First-principles data

SrPdGa3 (space group Cmcm, No. 63), r2SCAN structure, axes c < a < b; HSE06; a-axis ρ₀λ figure of merit in the constant-mean-free-path approximation 21.7 ×10⁻¹⁶ Ω m²; (ρ₀λ)_b, constant mean free path 28.1 ×10⁻¹⁶ Ω m²; resistivity–mean free path product for transport along c, constant-λ approximation 18.9 ×10⁻¹⁶ Ω m²; ρλ product (constant mean free path, from the direction-averaged conductivity) 22.3 ×10⁻¹⁶ Ω m²
RuAl (space group Pm-3m, No. 221), under a constant hydrostatic pressure of 4 GPa, in tension along [100], other stresses relaxed, stress and strain counted from the hydrostatic state; RPBE; Cauchy stress at 1% tensile strain 2.16 GPa; Cauchy stress at 2.5% tensile strain 5.20 GPa; Cauchy stress at 5% tensile strain 9.84 GPa; Cauchy stress at 7.5% tensile strain 13.9 GPa; Cauchy stress at 10% tensile strain 17.5 GPa; Cauchy stress at 12.5% tensile strain 20.4 GPa
the reaction Ir(EtCp)(cod)* → Ir(EtCp)* + cod* on Ir(211), cod: 1,5-cyclooctadiene; RPBE//rev-vdW-DF2 (remark: this method puts whole depositions too far uphill); energy of reaction with all species adsorbed separately -2.35 eV
cluster of 2 Sb atoms on adsorbate-free tetragonal W2N(001) isostructural with β-Mo2N, lowest form found, unreacted with the surface; PBEsol (remark: the same calculation in r2SCAN+rVV10 missed its lab check; the surface is metastable, as it has a lower form); Eb/n relative to isolated adatoms (positive = attractive) -1.16 eV; energy cost of splitting off one atom as an isolated adatom -2.32 eV; E_bind per atom, free-atom reference (positive = stable) 4.08 eV
free pair of neutral xenon and gold atoms, lowest electronic state found, relative to the separate atoms; scalar-relativistic r2SCAN (remark: not checked against measurements); energy relative to the separated atoms at R = 0.9 Å 563.9 eV; energy relative to the separated atoms at R = 1 Å 357.1 eV; energy relative to the separated atoms at R = 1.1 Å 227.7 eV; energy relative to the separated atoms at R = 1.2 Å 146.4 eV; energy relative to the separated atoms at R = 1.3 Å 95.01 eV; energy relative to the separated atoms at R = 1.4 Å 62.15 eV
monoclinic ZrO2, substitutional Cl impurity at the O site, in its lowest form at each charge; HSE06 (remark: not checked against measurements); change in defect formation energy at -1.5% volumetric strain under hydrostatic deformation, charge state -1, Fermi level at the VBM 129 meV; change in defect formation energy at +1.5% volumetric strain under hydrostatic deformation, charge state -1, Fermi level at the VBM -146 meV; change in defect formation energy at -2% biaxial strain in the (001) plane for charge state -1, with the Fermi level at the VBM 689 meV; change in defect formation energy at +2% biaxial strain in the (001) plane for charge state -1, with the Fermi level at the VBM -574 meV; ΔE^f (q = -1, EF = Ev, σ ∥ [100], ε = -1%) 57 meV; ΔE^f (q = -1, EF = Ev, σ ∥ [100], ε = +1%) -68 meV
amorphous InGaZnO4 cooled from the melt at 3 K/ps, O atom (bonded to 1 In and 2 Ga at 1.83 to 2.35 Å), defect-free, quenched sample 4; HSE06 on r2SCAN geometries (remark: such values missed their lab check; a learned potential made the glass); ¹⁷O C_Q 5.74 MHz
decomposition of CH3OH* to CH2OH* + H* on the (10-15) surface of ruthenium precovered with ethylbenzene at 1.8 molecules per square nanometer, 1.69 nm² cell, PhEt: ethylbenzene; optB88-vdW//rev-vdW-DF2 (remark: not checked against measurements); energy of reaction with all species adsorbed separately -0.25 eV
w-GaN:La with La at 16.7% of cation sites, (0001) film at 0% biaxial strain, one quasi-random Ga40La8N48 cell; HSE06 on r2SCAN+rVV10 geometries (remark: this method missed its lab check); calculated VBM–CBM gap (counting any defect levels) 2.53 eV
Si (space group Fd-3m), ordered alloy with Ge on 1 of 8 Si sites, neutral Si7Ge cell of symmetry P-43m, in shear on (111) along [11-2], other stresses relaxed; r2SCAN; strain perpendicular to the slip plane at a shear strain of 21% 0.1 %; strain perpendicular to the slip plane at a shear strain of 24.5% 0.0 %; strain perpendicular to the slip plane at a shear strain of 28% -0.2 %; strain perpendicular to the slip plane at a shear strain of 31.5% -0.5 %; strain perpendicular to the slip plane at a shear strain of 35% -1.0 %; strain perpendicular to the slip plane at a shear strain of 38.5% -1.4 %
Rh (space group Fm-3m, No. 225), P randomly substituted for Rh, 5.8 per 100 lattice sites; PBEsol; crystallographic density Dx 12.2 g/cm³; volume change relative to the perfect crystal with the same number of lattice sites (uncertainty at least 0.5 percentage points) -0.4 %
initially bare α-quartz SiO2(0001), closed by siloxane bridges, after replacing 3.5 O per nm² by 2 F each, 1.44 nm² cell; HSE06//r2SCAN+rVV10 (remark: a rebuilt layer, which a real surface needn't reach); modification-induced vacuum level shift, measured against the potential deep inside the slab 0.57 eV
the gas-phase dissociative ionization e⁻ + ZrH4 → ZrH3⁺ + H + 2 e⁻; ωB97M-V//ωB97X-D3(BJ) (remark: not checked against measurements); 0 K thermochemical limit for the reaction 10.48 eV
dissociative electron ionisation of an isolated Ni(CO)2(OH2) molecule into Ni(CO)2⁺, neutral H2O and 2 outgoing electrons; CCSD(T)//ωB97X-D3(BJ) (remark: not checked against measurements; some of this molecule's thresholds have a large triples correction); 0 K thermochemical limit for the reaction 8.51 eV
substitutional Co on Al sites at the (101)[010] symmetric tilt grain boundary of θ-phase CuAl2, one solute atom per 0.92 nm²; PBEsol (remark: not checked against measurements; a lower structure of the clean boundary exists); solute binding energy at the most stable site relative to a substitutional site in bulk CuAl2, negative if bound -1.00 eV
dissociative electron ionisation of an isolated MgCl(NCO) molecule into MgCl⁺, neutral NCO and 2 outgoing electrons; ωB97M-V//ωB97X-D3(BJ) (remark: not checked against measurements); 0 K thermochemical limit for the reaction 12.38 eV